{"compound": "alpha-Al2O3", "space_group": "R-3c", "system": "interstitial Fe, charge 0, spin 1, about S6 symmetry", "method": "DD-PBE0 on HSE06 geometries", "summed spin population Σρ(Al) [electrons]": -0.08, "summed spin population Σρ(Fe) [electrons]": 1.98, "summed spin population Σρ(O) [electrons]": 0.10}